Within Boltzmann equation in r2SCAN+U, NiAsO3 (space group #162) (temperature: 300) is found to have a mean width of the phonons, as a share of their frequency, at 300 K by the Boltzmann equation in r2SCAN+U of 1.36 % and a share of the lattice thermal conductivity that is tunnelling between modes at 300 K by the Boltzmann equation in r2SCAN+U of 1.25 %.